compound & system & functional & remark & result \\
\hline
V_O near the a-Y$_{2}$O$_{3}$/a-SiO$_{2}$ interface & 0.2 Å into the amorphous SiO2 from interface 1, at a site bonded to 2 Si + 1 Y, Fermi level at the VBM of amorphous Y2O3, against O2 molecules & HSE06 hybrid DFT & one site in one model; not checked against measurements & formation energy of the +1 charge state 4.81 eV; formation energy of the 0 charge state 5.40 eV \\
the aqueous cleavage of the Si-Si bond of Si(SiH3)2(OH)-SiH3 (a cluster model of silicon) by two HF & 3 further explicit waters, etchant at 1 mol/L, its parts already together, associative path & ωB97M-V/SMD//B3LYP-D4 & this method missed its lab check & ΔG$_{RC}$ relative to isolated reactants (T = 25 °C) 29.3 kJ mol⁻¹ \\
single Zr atom adsorbed at the B step edge (triangular microfacet) of Pt(111) & - & transition-state theory on r2SCAN+rVV10 with PBEsol's prefactor & this method missed its lab check on barriers; the adatom is metastable, as it's lower once it enters or rearranges the surface; the slab's magnetism may be an artefact; only a scale, as the barrier is under 3 kT & terrace hopping rate per path at 400 °C 1.5e+11 s⁻¹ \\
diamond cubic elemental silicon & Sb-vacancy complex (Sb$_{\mathrm{Si}}$–v$_{\mathrm{Si}}$), in its lowest form at each charge & HSE06 hybrid DFT & the spin is unsure & relaxation volume in charge state 0 -8.6 Å³; min. slope of formation energy vs. (001) biaxial tensile strain across orientational variants of the defect, charge 0 0 meV/%; maximum dE_f/dε over defect orientations for biaxial tensile strain in the (001) plane, charge state 0 199 meV/%; strain derivative of the defect formation energy for uniaxial stress along [110] (tensile strain positive), charge state 0, minimum over defect orientations -12 meV/%; maximum ∂E$_{form}$/∂ε over orientations, uniaxial tension along [110] with lateral relaxation, charge state 0 185 meV/% \\